formula  space group  system  theory  result
Ag1 F6 K1 Zr1  P312, trigonal  neutral point defect H_i, 27-atom cell  optB86b-vdW  total spin moment m_s of the cell 1 μ_B; highest spin magnetic moment among all atomic sites 0.255 μ_B
Co2NiCuAl4  Pmm2  Pd substituting for Co (site 2 of 2), 1 in 8  r2SCAN  density of states within about 0.4 eV of the Fermi energy 0.388 states/eV per atom